First-principles data

Within GGA-PBE, LiNaNi2O4 (space group C2/m) (+2% equibiaxial strain in (001), other strain components zero) (remark: doubtful) is found to have an average DOS within approximately ±0.2 eV of the Fermi level of 0.182 states/eV per atom and a spin polarization near the Fermi level of 97.47 %.
PdPtSi2 (space group Pmn21) (-1.5% [010] uniaxial strain) was studied in r²SCAN, where its average DOS within approximately ±0.2 eV of the Fermi level equals 0.220 states/eV per atom, its energy difference ΔE with respect to the unstrained lattice equals 2.529 meV per atom and its uniaxial stress σ (positive in tension) equals -3.475 GPa.
fluorite-type CoSi2 was studied in WC, where its average DOS within approximately ±0.2 eV of the Fermi level equals 0.340 states/eV per atom and its average vF equals 7.537 10⁵ m/s.
Within GGA-PBE, CoNi2GeAl2 (space group P4mm) (+1.2% uniaxial strain along [110]) is found to have an average DOS within approximately ±0.2 eV of the Fermi level of 0.508 states/eV per atom, a spin polarization near the Fermi level of -8.46 %, a maximum site-projected spin moment of 0.627 Bohr magnetons, an energy difference ΔE with respect to the unstrained lattice of 0.881 meV per atom and a uniaxial stress σ (positive in tension) of 1.886 GPa.
Pt6Si2Ti (space group P-6) (-2% isotropic strain within the (0001) plane) was studied in r²SCAN, where its average DOS within approximately ±0.2 eV of the Fermi level equals 0.206 states/eV per atom, its energy difference ΔE with respect to the unstrained lattice equals 7.930 meV per atom and its avg. in-plane stress (+ = tension) equals -4.250 GPa.
Within r²SCAN, BaMnPd2 (space group P4/mmm) is found to have an average DOS within approximately ±0.2 eV of the Fermi level of 0.384 states/eV per atom, an average vF of 4.972 10⁵ m/s, a spin polarization near the Fermi level of 19.42 % and a maximum site-projected spin moment of 4.314 Bohr magnetons.
BC3Mo6 (space group Amm2) was studied in DFT-LDA, where its average DOS within approximately ±0.2 eV of the Fermi level equals 0.551 states/eV per atom.
InLi2Pd (space group F-43m) was studied in rSCAN, where its average DOS within approximately ±0.2 eV of the Fermi level equals 0.349 states/eV per atom and its average vF equals 9.402 10⁵ m/s.
NbS4W (space group P-6m2) (+1.5% isotropic strain within the (0001) plane) was studied in DFT-LDA, where its average DOS within approximately ±0.2 eV of the Fermi level equals 0.444 states/eV per atom.
Within LAK, Ge5Si2C3 (space group Cm) is found to have an average DOS within approximately ±0.2 eV of the Fermi level of 0.246 states/eV per atom.
Within r2SCAN+rVV10, Te2Zr (space group P-3m1) (P = 3 GPa) is found to have an average DOS within approximately ±0.2 eV of the Fermi level of 0.255 states/eV per atom and an average vF of 4.954 10⁵ m/s.
Within rev-vdW-DF2, In3SbTe6 (space group R3m) is found to have an average DOS within approximately ±0.2 eV of the Fermi level of 0.317 states/eV per atom.
Within GGA-PBEsol, CuO (space group P42/mnm) is found to have an average DOS within approximately ±0.2 eV of the Fermi level of 0.953 states/eV per atom.
hcp In (space group P63/mmc) was studied in LDA (VWN), where its average DOS within approximately ±0.2 eV of the Fermi level equals 0.463 states/eV per atom and its average vF equals 13.07 10⁵ m/s.
Within rev-vdW-DF2, B8FeMn (space group P2/m) ([100], [010] shear strain component = +2.25%) is found to have an average DOS within approximately ±0.2 eV of the Fermi level of 0.198 states/eV per atom, a spin polarization near the Fermi level of -12.04 % and a maximum site-projected spin moment of 0.526 Bohr magnetons.
Within GGA-PBE, RuNiAl2 (space group P4/mmm) (-0.8% uniaxial strain along [001]) is found to have an average DOS within approximately ±0.2 eV of the Fermi level of 0.352 states/eV per atom, an average vF of 5.302 10⁵ m/s, an energy difference ΔE with respect to the unstrained lattice of 0.689 meV per atom and a uniaxial stress σ (positive in tension) of -2.091 GPa.
Within r²SCAN, WC-type NNb (space group P-6m2) (-1.6% isotropic strain within the (0001) plane) is found to have an average DOS within approximately ±0.2 eV of the Fermi level of 0.078 states/eV per atom, an energy difference ΔE with respect to the unstrained lattice of 13.87 meV per atom and an avg. in-plane stress (+ = tension) of -13.10 GPa.
Within SCAN, Hf2Ti7 (space group Amm2) is found to have an average DOS within approximately ±0.2 eV of the Fermi level of 0.816 states/eV per atom.
CoO6RuV2 (space group R3) (+1% isotropic strain within the (0001) plane) was studied in rSCAN, where its average DOS within approximately ±0.2 eV of the Fermi level equals 0.488 states/eV per atom, its spin polarization near the Fermi level equals 99.75 % and its maximum site-projected spin moment equals 2.472 Bohr magnetons.
Within PW91, Ge4PbSi3 (space group P-4m2) (remark: doubtful) is found to have an average DOS within approximately ±0.2 eV of the Fermi level of 0.072 states/eV per atom.
CoRh (space group P-6m2) (+3% equibiaxial strain in (0001), other strain components zero) was studied in MS2, where its average DOS within approximately ±0.2 eV of the Fermi level equals 0.899 states/eV per atom, its average vF equals 3.951 10⁵ m/s, its spin polarization near the Fermi level equals -40.92 % and its maximum site-projected spin moment equals 2.110 Bohr magnetons.
Within r²SCAN, Mo4Ti (space group R-3m) is found to have an average DOS within approximately ±0.2 eV of the Fermi level of 0.804 states/eV per atom.
C2Ge5Pb (space group P3m1) was studied in optB86b-vdW, where its average DOS within approximately ±0.2 eV of the Fermi level equals 0.219 states/eV per atom.
Within DFT-LDA, C4GeSn5 (space group R3m) is found to have an average DOS within approximately ±0.2 eV of the Fermi level of 0.285 states/eV per atom.